formula  space group  theory  result
rhombohedral MnFe3Si4  R3, rhombohedral  r²SCAN  mean Bader basin volume (Mn) 10.2 Å³; mean Bader basin volume (Fe) 10.9 Å³; mean Bader basin volume (Si) 11.5 Å³
monoclinic Cr2Pd4Au3  C2/m, monoclinic  r²SCAN  mean Bader basin volume (Cr) 10.9 Å³; mean Bader basin volume (Pd) 16.2 Å³; mean Bader basin volume (Au) 18.3 Å³